First-principles data

## monoclinic ZrO2, molybdenum atom occupying a zirconium lattice site, spin-1 center in the 0 charge state, symmetry close to C1
DD-PBE0 on HSE06 geometries results
sum of Mo atomic spin populations: 1.62 electrons
sum of O atomic spin populations: 0.33 electrons
sum of Zr atomic spin populations: 0.05 electrons